Calculations on a slab model of the cubic ZrO2 (111) surface (Fm-3m, free-standing, 3 cation layers) (clean slab with symmetry constraints) with r2SCAN+rVV10 (remark: not checked against measurements; keeps its phase only while its symmetry is held) yield a specific surface energy (mean of both faces) of 1.3 J/m², an energy above the bulk monoclinic (P21/c) polymorph of 730.7 meV per cation, an excess energy over the most stable geometry identified for the same slab of 20 meV per cation and an unsigned vacuum potential jump ΔV_vac between opposite faces of 0.00 eV. Calculations on the reaction Al(acnac)3* + 3 H* (on O) → Al vacancy holding 3 H + Al(acnac)3(g) (acnac = 4-iminopent-2-en-2-olate) at a top Al atom (originally bonded to 3 O) on clean amorphous Al2O3 surface (1.11 nm² slab cell) with HSE06-D3(BJ)//r2SCAN+rVV10 (remark: not checked against measurements; a state may be metastable; crowded by its periodic images; one patch of a glass that a learned potential made) yield an energy to desorb the etch product of 2.84 eV. Calculations on the reaction Mo(CO)6 → Mo(CO)5* + CO* at a full inhibitor layer of pivalic acid (bound by tBuCOOH → C5H9O* + O* + ½ H2; 2.6 per nm²), less one molecule per cell, on bare Mo(110) (1.54 nm² cell, gas at 10 Pa) with transition-state theory on r2SCAN+rVV10 (remark: not checked against measurements; with estimated vibrations) yield a log10 of the reverse rate constant in s⁻¹ at 250 °C of 3.1 and a decadic logarithm of the reaction probability per incident molecule at 250 °C of 0.0. With r2SCAN+rVV10 on r2SCAN geometries, we obtain for interstitially incorporated Mo in amorphous HfSiO4 (charge state +2, averaged over cells) (remark: not checked against measurements; a learned potential made the glass) a migration barrier over 10 Å from the lowest-energy site of 2.48 eV. Calculations on a perfect crystal of fcc Cu (pulled normal to (111) at 0 K with the lateral lattice held and no shear, in its smallest cell, which allows no slip, tension positive) with r2SCAN yield a normal stress σ at a strain of 0% of 0.1 GPa, a normal stress σ at a strain of 3% of 7.1 GPa, a normal stress σ at a strain of 6% of 12.8 GPa, a normal stress σ at a strain of 9% of 17.2 GPa, a normal stress σ at a strain of 12% of 20.5 GPa and a normal stress σ at a strain of 15% of 22.8 GPa. Calculations on Ir (iridium) (Fm-3m) ([111] tensile test at a constant confining pressure of 8 GPa, other stresses relaxed, stress and strain measured from the hydrostatically compressed state) with RPBE yield a true stress at 1% elongation of 6.30 GPa, a true stress at 2.5% elongation of 14.9 GPa, a true stress at 5% elongation of 27.0 GPa and a true stress at 7.5% elongation of 36.6 GPa. Calculations on isolated Nb atom on a suspended pristine GaS monolayer with HSE06+rVV10 on r2SCAN+rVV10 geometries (remark: the same calculation in r2SCAN+rVV10 missed its lab check; the top is a crossing of two electronic states; the highest hop lies on one face, not in the crossing) yield a saddle-point energy for permeation relative to the free atom of -1.32 eV. With transition-state theory on r2SCAN+rVV10, we obtain for isopropoxodimethylaluminium adsorbed on clean tungsten (110) surface (in-plane cell area 1.13 nm²) an activation energy for molecular desorption from the Arrhenius equation at 250 °C of 2.95 eV, a log10 of the frequency factor for molecular desorption in s⁻¹ at 250 °C of 20.0, a log10 of the molecular desorption rate constant in s⁻¹ at 150 °C of -15.2, a log10 of the molecular desorption rate constant in s⁻¹ at 250 °C of -8.4, a log10 of the molecular desorption rate constant in s⁻¹ at 350 °C of -3.9 and a log10 of the molecular desorption rate constant in s⁻¹ at 450 °C of -0.6. Calculations on Mg2Rh5GeB2 (P4/mbm) (cell and coordinates from the r²SCAN meta-GGA) with PBEsol yield an average Fermi velocity of 4.63 ×10⁵ m/s. Calculations on the initial uptake of (1-ethyl-1,4-cyclohexadiene)(ethylbenzene)ruthenium with no inhibitor on bare Ru(0001) versus amorphous Ta2O5 with 4.7 OH per nm² (precursor at 10 Pa) with transition-state theory on rev-vdW-DF2//r2SCAN+rVV10 (no better than guessing on published processes) (remark: this method missed its lab check on sticking probabilities; first steps on ideal surfaces, not a film's selectivity; one patch of a glass that a learned potential made; the limits are for a further step that takes 1 s or no time; the slab has a lower form; this approach missed its lab check on selectivity; uptake on Ru(0001) may be too high; uptake on Ta2O5 may be too low) yield a lower bound on log10 of the ratio of uptake rates, Ru(0001) to Ta2O5, at 150 °C of 1.5, a lower bound on log10 of the ratio of uptake rates, Ru(0001) to Ta2O5, at 250 °C of 2.5, a lower bound on log10 of the ratio of uptake rates, Ru(0001) to Ta2O5, at 350 °C of 3.2, a log10(uptake rate on Ru(0001) / uptake rate on Ta2O5) at 150 °C, upper limit of 13.2, a log10(uptake rate on Ru(0001) / uptake rate on Ta2O5) at 250 °C, upper limit of 14.5 and a log10(uptake rate on Ru(0001) / uptake rate on Ta2O5) at 350 °C, upper limit of 15.3. With PBEsol, we obtain for the band of the C-C stretch of CH bonded to two C and Ru (mixed with the skeletal bend at Ru bonded to five C and three Si; the lower in wavenumber of 2 such; one mode per cell) at the reacting site after the step Si-H* + RuCp2 → Si-Ru(C5H5)* + CpH on hydrogen-terminated silicon (100)-(2×1) with one hydrogen atom at each end of every dimer (1.2 nm² per periodic cell) (remark: the product may have lower forms) a mean bond distance of the stretching bonds of 1.435 Å. Calculations on a defect pair of a F interstitial and a Ge monovacancy in zincblende SiGe (an ordered alloy, charge -1, spin 1, about Cs symmetry, nucleus: Si with 4 Ge at 2.40 Å, 6.09 Å from the atom with the most spin, mean of 2 alike) with DD-PBE0 on HSE06 geometries yield a local spin population from Voronoi analysis of 0.016 electrons. With ωB97M-V with measured sublimation enthalpies and rev-vdW-DF2's formation energy of the solid, we obtain for the reaction Co(tmeda)Cl2(g) + 2 SiH3N(CH3)2(g) → CoSi2(s) + tmeda(g) + 2 HN(CH3)2(g) + H2(g) + 2 HCl(g) (tmeda: tetramethylethylenediamine) (remark: this method missed its lab check) a 298 K reaction enthalpy of 0.30 eV. Calculations on Sn_Ga accompanied by added F near the interface of an a-SiO2 layer on a-InGaZnO4 (model #2) (distance from interface 1 into the amorphous InGaZnO4: 6.3 Å) with HISS (remark: one site in one model; shallow levels aren't counted; includes a wider rearrangement of the stack) yield a most stable charge state over the full EF range of the a-InGaZnO4 bandgap of 0.00 e. Calculations on an O atom (bonded to 1 In and 3 Ga at 1.95 to 2.27 Å) in amorphous In-Ga-O with In:Ga = 2:1 (quenched structure 2, no defects) with LAK on r2SCAN geometries (remark: such values missed their lab check; a learned potential made the glass) yield a ¹⁷O quadrupole coupling C_Q (eQV_zz/h) of -2.35 MHz. With PBE0-D3(BJ), we obtain for gaseous [BMe2F]2 a dipole moment of 0.03 D, an ε_HOMO of -8.64 eV, a calculated E_gap (HOMO-LUMO) of 8.41 eV, a zero-point correction of 418.8 kJ/mol, a S°_298 of 484 J/(mol K) and a wavenumber of the strongest IR-active mode in the harmonic approximation of 1335 1/cm. Calculations on F on O's site in amorphous InGaZnO4 (at an O site originally bonded to Ga at 1.86 Å, In at 2.17 Å, Zn at 2.18 Å, Zn at 2.19 Å, Fermi level at the conduction band minimum, against ½F2 and ½O2) with HISS (remark: a learned potential made the glass; not checked against measurements; one site in one model) yield a defect formation energy E^f[X^q] for q = +1 of -0.55 eV and a defect formation energy E^f[X^q] for q = -1 of 0.10 eV. With r2SCAN, we obtain for a defect pair of a N interstitial and substitutional Sn on the Hf site in m-hafnium oxide (charge +2, C1 symmetry, atom: the defect's N, with 2 O and 4 Hf as neighbours) a largest principal self-force constant with all other atoms frozen of 43.4 eV/Å², a second-largest eigenvalue of the single-atom Hessian (all other atoms frozen) of 29.9 eV/Å² and an on-site force constant along the softest direction (all other atoms fixed) of 4.49 eV/Å². With ωB97M-V//ωB97X-D3(BJ), we obtain for the gas-phase dissociation GaMe2(CH2Ph)⁻ → GaMe2⁻ + CH2Ph (remark: not checked against measurements) a D(0 K) of 1.92 eV. Calculations on Re3As7 (Im-3m) (r2SCAN structure) with LAK + Boltzmann transport with a constant relaxation time (remark: the same calculation in r2SCAN missed its lab check on Hall coefficients for a constant mean free path; the mean Hall coefficient's sign depends on the scattering that is assumed) yield a weak-field ordinary Hall coefficient at 295 K of 4.82 ×10⁻¹⁰ m³/C. With HSE06 on r2SCAN geometries, we obtain for an O atom (bonded to 4 In; 2.88 Å from the defect) at interstitial H (charge -1; as H on metal; nearest metals In at 1.9 Å, In at 2.1 Å, In at 2.9 Å, In at 3.0 Å and Zn at 3.4 Å) in amorphous In-Ga-Zn-O (In:Ga:Zn = 4:1:1) (remark: such values missed their lab check; a learned potential made the glass; usually not the lowest form at this charge) a ¹⁷O quadrupole coupling C_Q (eQV_zz/h) of -2.57 MHz. With r2SCAN+rVV10, we obtain for the reaction Al-O + NH3 → Al-NH2 + H-O of one molecule with one Al-O bond in a-HfAl2O5 (one typical bond, r = 1.85 Å, θ(Al–O–Al) = 100°/131° to it, nearest neighbors of attacked Al: 5 O, of leaving O: 3 Al) (remark: a learned potential made the glass; other bonds change too; rough, as the saddle's unstable mode wasn't resolved) a ΔE_ZPE at the TS (vs. free gas + empty glass) of 0.12 eV. With r2SCAN-D4//ωB97X-D3(BJ), we obtain for the electron-impact fragmentation of RhF2Cl gas into the cation RhF2⁺ and the atomic anion Cl⁻ (remark: not checked against measurements) a thermochemical threshold Eth(0 K) of 9.49 eV. With LAK, we obtain for YRh2Si2 (I4/mmm) (cell and coordinates from the r²SCAN meta-GGA) a Sharvin conductance per unit area through the (001) plane of 0.583 ×10¹⁵ S/m², a Sharvin conductance per unit area through the (100) plane of 0.417 ×10¹⁵ S/m², a Sharvin conductance per unit area through the (110) plane of 0.406 ×10¹⁵ S/m², a Sharvin conductance per unit area through the (101) plane of 0.440 ×10¹⁵ S/m² and a Sharvin conductance per unit area through the (111) plane of 0.428 ×10¹⁵ S/m². Calculations on an In atom (bonded to 5 O at 2.13 to 2.19 Å) in amorphous In-Ga-Zn-O (In:Ga:Zn = 2:3:1) (quenched structure 2, no defects) with LAK on r2SCAN geometries (remark: such values missed their lab check, which had only other elements; a learned potential made the glass) yield a QCC C_Q for In-115 of 194 MHz. With ωB97M-V/SMD//B3LYP-D4 with no outer waters, we obtain for aqueous [CaCl(OH)(H2O)5] (distorted pentagonal bipyramidal, singlet) a Ca–Cl Wiberg BO of 0.14, a lowest Ca–OH2 Wiberg bond index of 0.04, a largest Wiberg index between calcium and any aqua ligand of 0.06 and a WBI(Ca–OH) of 0.05. With DLPNO-CCSD(T)/CBS//B3LYP-D4 plus ωB97M-V/SMD solvation, we obtain for hydrolytic cleavage of the silicon–carbon bond of the low-k organosilicate model compound SiF3-CH3 by H3O⁺ in aqueous acid (with 2 extra explicit water molecules and 1 M etchant, via an associative route) (remark: this method missed its lab check; the change with temperature is unreliable; probably too high, as the hydronium must stay beside the bond) a log10 of the pseudo-first-order Eyring rate constant per bond in s⁻¹ at 80 °C and 1 mol/L etchant of -18.0 and a log10 of the pseudo-first-order Eyring rate constant per bond in s⁻¹ at 160 °C and 1 mol/L etchant of -13.9. Calculations on substitutional Ga on the Si site in GeSi3 (P-4m2) (at the 2g position of the ordered alloy, a site surrounded by 2 Si and 2 Ge atoms at 2.38 Å on average) with DD-RSH-CAM (remark: may be too deep; this method missed its lab check) yield a (0/−) defect level above the top of the valence band of 0.27 eV and a (0/−) defect level below the bottom of the conduction band of 0.63 eV. Calculations on the reaction O-H* + Ru(tmm)(CO)3 → O-Ru(CO)3(tmm·H)* (Ru(tmm)(CO)3 = tricarbonyl(trimethylenemethane)ruthenium) on dried amorphous SiO2, with strained, exposed Si and 1.4 free OH per nm² (1.45 nm² cell) with ωB97M-V//r2SCAN+rVV10 (remark: not checked against measurements; one patch of a glass that a learned potential made; the slab has a lower form) yield a reaction energy from the separated reactants to the adsorbed products of -0.92 eV. Calculations on the aqueous conversion of [Cu(CH2N5)2]⁻ (linear, singlet, ligand bound by 2 ring N) to [Cu(CH2N5)2(H2O)]⁻ (T-shaped, singlet, ligand bound by 2 ring N) (balanced by liquid water; ligand, in any protonation state: 5-aminotetrazolate) with ωB97M-V/SMD//B3LYP-D4 with 12 explicit outer waters and a learned potential's vibrations (remark: not checked against measurements; unsure by about 10 kJ/mol) yield a change in standard Gibbs free energy at 25 °C of 7.0 kJ/mol. With rev-vdW-DF2, we obtain for 2V_Se (adjacent, same sublayer) in free-standing monolayer 1T-SnSe2 (remark: a shallow level, mostly set by the cell's size; depends on the cell's size; such values missed their lab check) a (2+/+) defect level above the top of the valence band of -0.10 eV, a (2+/+) defect level below the bottom of the conduction band of 0.81 eV and a (+2/+1) charge transition level relative to the vacuum level of -6.27 eV. With HSE06, we obtain for N_O in amorphous In-Ga-Zn-O (In:Ga:Zn = 5:1:6) (O site initially coordinated by four In (1.99, 2.19, 2.20, 2.24 Å), Fermi level at the CBM, chemical potentials from ½N2 and ½O2) (remark: a learned potential made the glass; not checked against measurements, and a related check on crystals missed; one site in one model) a defect formation energy E^f[X^q] for q = +1 of 5.38 eV and a defect formation energy E^f[X^q] for q = -1 of 3.40 eV.